Crystal  Symmetry  Method  Remark  Average electron effective mass [m₀]
InAlGaP3  No. 9  SCAN+rVV10  doubtful  0.36
Ag2AcLaSe4  P2/m  HSE06  -  0.19
InSiS3  No. 162  r2SCAN+D3(BJ)  -  0.23
CaMgSe2  No. 166  WC  -  0.42
K2Li2SnSe4  No. 12  HSE12  -  0.23
Pb2ZnS3  No. 71  mBJ  -  0.31
Al3P2As  No. 156  PBEsol+D3(BJ)  -  0.31
LiCd2InSe2S2  No. 42  r²SCAN  -  0.19
CsRb3Se2  No. 115  HSE06  -  0.33
Cs3Ag2Cl2Br3  I4/mmm  LDA  -  0.33
Mg4SiGeO8  No. 156  r²SCAN  -  0.44
Na2K3Br5  C2/m  rev-vdW-DF2  -  0.35
LuScInF7  No. 38  r2SCAN+SOC  -  1.21
Sr2HfS4  Pbam  r2SCAN+D3(BJ)  -  0.59
Ag2GaBSSe3  No. 1  r²SCAN  -  0.16
ZnSiSb2  No. 122  GGA-PBEsol  -  0.15